Computed values

| crystal | symmetry | case | method | remark | result |
|---|---|---|---|---|---|
| alpha-quartz SiO2 | P3_221, no. 154 | nearest-neighbor Na_i–Hf_Si pair, net spin 1 μB at charge 0 and 0 μB at charge -1 | HISS | one charge is never the lowest (negative U) | mass-weighted displacement ΔQ between charge states 0 and -1 16.31 amu^½ Å; max. atomic displacement, 0/-1 1.49 Å |
| 4H-SiC | - | native C interstitial complexed with a vanadium-on-Si substitution, 4H polytype, charge +1, C3v symmetry, atom: the defect's C, with 1 C and 1 V as neighbours | r2SCAN meta-GGA | the ground state's spin is unsure | valence angle ∠(C–C–V) 180 degrees |
| Zn on Hf's site near the interface of amorphous HfO2 on amorphous InGaZnO4 | - | 1.3 Å into the amorphous HfO2 from interface 2, at a site bonded to 6 O | HSE06 hybrid DFT | one site in one model; a metastable level; includes a wider rearrangement of the stack; involves a charge at which the stack's own anions bond to each other; this method missed its lab check; includes rebonding | mass-weighted displacement ΔQ between charge states +2 and +1 5.1 amu^½ Å |
| anatase (TiO2) | - | nearest-neighbor Y_Ti–F_O pair, charge +1, spin 1/2, about C2v symmetry, nucleus: Y with 5 O at 2.14 to 2.33 Å and 1 F at 2.22 Å, part of the defect, 2.33 Å from the atom with the most spin | DD-PBE0 on HSE06 geometries | a lower, rearranged state exists; the isotropic part lacks core polarization | isotropic part of the ⁸⁹Y hyperfine tensor 4.79 MHz; A_dip(⁸⁹Y) (A∥ = A_iso + 2A_dip) -0.44 MHz |
| SiO2 on Si0.5Ge0.5(001) strained to the silicon lattice | - | Si dangling bond (backed by two Si and one Ge, a model of the Pb1 centre) near the interface, 1.0 Å into the Si0.5Ge0.5 from interface 1, total charge 0, reaction: Si• + HCl → Si-Cl + H | r2SCAN+rVV10 | one path at one site in one model; not checked against measurements | ΔE_IS vs. DB⁰ + HCl(g) -0.29 eV; final-state energy on the reaction path, measured from the unreacted neutral dangling bond and isolated HCl 1.02 eV; energy of the separated products relative to the separated reactants 1.18 eV |
| amorphous In-Ga-Zn oxide (In:Ga:Zn = 4:1:1) | - | Zn atom (bonded to 4 O; 3.68 Å from the defect) at an O vacancy with one H 4.0 Å away (charge -1; as H on metal; the missing O was bonded to 4 In; the metals nearest to the vacant site are In at 1.7 Å, In at 1.9 Å, In at 2.0 Å, Zn at 3.7 Å and Ga at 3.8 Å) | HSE06 on r2SCAN geometries | such values missed their lab check; a learned potential made the glass; metals trap two of the electrons, and in HSE06 such forms are almost never as stable as charge +1 | C_Q(⁶⁷Zn) -27.0 MHz |
| a free-standing (101) film of 8 cation layers cut from polar orthorhombic (Pca21) HfO2 | - | polar axis c, 1×2 cell, with 3 × (OH⁻ added on the positive face and H⁺ added on the negative face) per 73 Å² cell | r2SCAN+rVV10 | not checked against measurements; includes the effect of the field from its faces' net charge; the bare film is only metastable | reaction energy relative to the bare film per pair of charges added to the surfaces, with uptake of H2O (negative if favorable) -2.917 eV |
| NH2/H-terminated AlN(10-10) (one NH2 on each surface Al, one H on each surface N) | - | band of the torsion of CH3 bonded to N (mixed with the skeletal bend at Hf bonded to five N; rock of CH3 bonded to N; one mode per cell) at the reacting site after the step N-H* + Hf(NMe2)4 → N-Hf(NMe2)3* + HNMe2, 0.9 nm² cell | DFT (PBEsol) | not checked against measurements; the product may have lower forms; less sure, as it couples to atoms that were held | per-cell infrared absorption intensity for light polarized normal to the surface 1.9 km/mol |
| InGaZnO4:Pb (R3m, 11.1% substitution on the Zn site, [Pb] = 1.4×10²¹ cm⁻³) | - | crystal with Ga and Zn in separate layers, periodic array of neutral dopants, at the undoped r2SCAN lattice, no spin-orbit coupling | HSE06 on r2SCAN geometries | not checked against measurements | conduction-band velocity normalised to the undoped value, after correction for supercell folding, at the energy to which one electron per dopant would fill the band 0.91; unfolded CB spectral weight at E_F assuming 1 e⁻ per dopant 84 %; fraction of conduction-band weight on lead at the level one electron per dopant would fill to 3.0 %; replaced-atom character of the undoped conduction band at the energy corresponding to a filling of one electron per dopant 0.9 % |
| zircon-type HfSiO4 | - | Co_Hf, charge 0, spin 5/2, about Cs symmetry, nucleus: O with 1 Si at 1.64 Å, 1 Co at 2.12 Å and 1 Hf at 2.22 Å, 2.12 Å from the atom with the most spin | r2SCAN on HSE06 geometries | - | eQV_zz/h at the ¹⁷O nucleus 3.42 MHz; site spin magnetisation (Voronoi-cell integration) 0.102 electrons |
| SiCl4* → SiCl3* + Cl* on the Si-terminated Mo3Si(110) surface with 3.7 PF3/nm² preadsorbed | - | 1.35 nm² cell | harmonic transition-state theory on RPBE//rev-vdW-DF2 | a lower path may have been missed; DFT didn't follow the whole path; may be too fast, as any rise to the separated fragments isn't counted; the reactant is unbound in this method, so this means little | log10 k_fwd (s⁻¹) at 200 °C -5.5; log10 k_fwd (s⁻¹) at 300 °C -2.5; log10 k_fwd (s⁻¹) at 400 °C -0.3 |
| gaseous GaMe3(AsH3) | - | name: (arsine)trimethylgallium | binary-encounter-Bethe (BEB) theory on G0W0 levels//ωB97X-D3(BJ) | not checked against measurements | total electron ionization cross section at 10 eV 0.201 Å²; total electron ionization cross section at 12 eV 1.02 Å²; total electron ionization cross section at 15 eV 3.18 Å²; total electron ionization cross section at 20 eV 7.78 Å²; total electron ionization cross section at 30 eV 13.8 Å²; total electron ionization cross section at 50 eV 18.2 Å² |
| decomposition of SiCl4* to SiCl3* + Cl* over silicon-terminated tetragonal MoSi2(112) with preadsorbed bromine (6.5 atoms/nm²) | - | 1.24 nm² cell | RPBE//rev-vdW-DF2 | the layer has a lower arrangement that the search missed; the surface itself rearranges; the layer rearranges into a higher form than its reference, and a lower one may exist | E_TS − E(gas-phase reactant) 3.54 eV |
| Rh(111) surface under thermal ALD of Rh with [RhCl(CO)2]2 and HCOOH supplied in turn | - | doses: 10 Pa for 2 s then 100 Pa for 10 s, with 5 s purges | a mean-field microkinetic model on RPBE//rev-vdW-DF2 (worse than guessing on published processes) | this model missed its lab check; the model has no sink for the precursor's carbon, so any that stays limits growth; unlimited, CVD-like growth from an endless supply of gas | net Rh GPC at 200 °C 6.5 atoms/nm²; net Rh GPC at 300 °C 540 atoms/nm² |
| monoclinic Ga2O3 | - | nearest-neighbor Va_Ga–S_O pair, on the Ga site with 4 O neighbours at a mean 1.84 Å and the O site with 3 Ga neighbours at a mean 1.91 Å, net spin 0 μB at charge -1 and 1 μB at charge -2, in a metastable form at charge -1 | HSE06 hybrid DFT | the same atoms are lower as another defect; a lower electronic state was found; one charge is never the lowest (negative U); the host also self-traps holes; such energies were too low in their lab check | vertical transition energy for radiative hole capture, initial charge state -2 0.51 eV |
| activated complex through which NbI5 and Al(C2H5)3 exchange ligands in the gas phase to form Nb(C2H5)I4 and Al(C2H5)2I | - | singlet path, step 1 of 2 | ωB97X-D3(BJ) | - | d(Al–I) for the bond formed by the reaction 3.47 Å; Al-I Mayer bond order (bond formed by the reaction) 0.09 |
| H-terminated Ge(111) (one H per top Ge) with 7.2 O per nm² adsorbed | - | reaction H2O(g) → O(surface) + H2(g), 1.25 nm² cell | r2SCAN+rVV10 | this method missed its lab check on metals | cumulative average reaction energy up to this coverage, starting from zero -0.10 eV |
| diamond cubic Si | Fd-3m | S on Si's site next to Se on Si's site, charge +1, spin 1/2, about C3v symmetry, nucleus: Si with 3 Si at 2.33 to 2.35 Å and 1 Se at 2.41 Å, 4.77 Å from the atom with the most spin, mean of 3 alike | r2SCAN on HSE06 geometries | probably depends on the cell's size; sensitive to the k-mesh | site spin magnetisation (Voronoi-cell integration) 0.048 electrons |
| bare Ti(0001) | - | surface Ti atom (bonded to H and 9 Ti, and to N of the adsorbate; 0.1 Å above the adsorbate-free surface's top heavy atom) beside the adsorbed product of the step NH3 → NH2* + H* (NH3 dissociates at a bond to H), coverage 0.84 per nm² | RPBE ΔSCF on r2SCAN+rVV10 geometries | its lab check passed, but had no case like this; the product may have lower forms | binding energy of the Ti 2p3/2 photoemission line (zero at the Fermi level, calibrated using one measured line) 453.86 eV; Ti 2p3/2 chemical shift referenced to the substrate's own Ti 2p3/2 line 0.12 eV |
| GaN | - | nearest-neighbor P_N–B_Ga pair, charge +1, spin 1/2, about Cs symmetry, nucleus: P with 1 B at 2.15 Å and 3 Ga at 2.25 to 2.26 Å, part of the defect and with the most spin | HSE06 hybrid DFT | this charge is never the stable one | site spin magnetisation (Voronoi-cell integration) 0.355 electrons; s-orbital spin population in the atom's PAW sphere 0.013 electrons; N_p↑ − N_p↓ in the atom's PAW sphere 0.237 electrons; d-orbital spin population in the atom's PAW sphere 0.001 electrons |
| beta-Si3N4 | P63/m | Si on N's site next to Si on N's site, charge +1, spin 1/2, on the N site with 3 Si at a mean 1.73 Å and the N site with 3 Si at a mean 1.73 Å, about C3 symmetry, nucleus: N with 3 Si at 1.71 to 1.73 Å, 5.42 Å from the atom with the most spin, mean of 3 alike | r2SCAN on HSE06 geometries | this charge is never the stable one | ¹⁴N nuclear quadrupole coupling constant -2.20 MHz; site spin magnetisation (Voronoi-cell integration) 0.003 electrons |
| ZnO | - | nearest-neighbor Va_O–Cu_Zn pair, charge 0, spin 1/2, about Cs symmetry, nucleus: O with 1 Cu at 1.95 Å and 3 Zn at 1.97 to 2.00 Å, 1.95 Å from the atom with the most spin, mean of 2 alike | r2SCAN on HSE06 geometries | this charge is never the stable one | eQV_zz/h at the ¹⁷O nucleus -0.82 MHz; site spin magnetisation (Voronoi-cell integration) 0.052 electrons |
| ordered Hf0.5Zr0.5O2 | Pc, no. 7 | Pt_Hf, polar orthorhombic phase, Hf and Zr in alternate (001) planes, charge -3, spin 1/2, about C1 symmetry, nucleus: Zr with 7 O at 2.07 to 2.32 Å, 3.9 Å from the atom with the most spin | PBEsol on HSE06 geometries | hardly checked against measurements for such a metal; this charge is never the stable one; the isotropic part is numerically unsure by about 3 MHz; the isotropic part lacks core polarization | ⁹¹Zr isotropic hyperfine coupling constant -6.24 MHz |
| pristine Mo(110) | - | W atom (in C10H24N3W; bonded to 3 N, and to Mo of the surface) of reacted W(NtBu)2(NMe2)2 (split into C10H24N3W (on Mo) and C2H6N (on Mo)), coverage 0.65 per nm² | RPBE ΔSCF on r2SCAN+rVV10 geometries | not checked against measurements; other products may be lower; less sure for a transition metal in a compound | core-level W 4f7/2 binding-energy shift (relative to W bonded to 4 N in gaseous W(NtBu)2(NMe2)2, after adding the adsorbate-free surface's work function) -1.55 eV |